DFT results

rev-vdW-DF2 gives Ca3Ag2Sn2As4 (P-3m1) (+1% biaxial strain in the (0001) plane) a density of electronic states g(E) within roughly 0.4 eV on either side of the Fermi level of 0.164 states/eV per atom, an energy relative to the unstrained structure of 1.893 meV/atom and an average in-plane stress (tensile positive) of 1.305 GPa.
r2SCAN+rVV10 gives mu-Nb6Fe7 a density of electronic states g(E) within roughly 0.4 eV on either side of the Fermi level of 0.912 states/eV per atom, an electron spin polarization in an energy window around E_F of 10.03 % and a largest single-site spin moment (m_max) of 2.700 μ_B.
rev-vdW-DF2 gives Sn2Re2Se5Te3 (No. 156) (remark: doubtful: the average over energy may be far from the value at the Fermi level itself, and can even change the other way) a density of electronic states g(E) within roughly 0.4 eV on either side of the Fermi level of 0.597 states/eV per atom.
r2SCAN+rVV10 predicts that Ti2VMoS8 (Pmm2) has a density of electronic states g(E) within roughly 0.4 eV on either side of the Fermi level of 0.384 states/eV per atom.